Computed values

Cr2AlSi3 [P4mm]
functional: DFT-r2SCAN
ratio of absorption cross-section to particle volume for a small sphere suspended in water at wavelengths of 400 to 700 nm: 5.1 μm²/μm³
ratio of absorption cross-section to particle volume for a small sphere suspended in water at wavelengths of 700 to 1350 nm: 3.0 μm²/μm³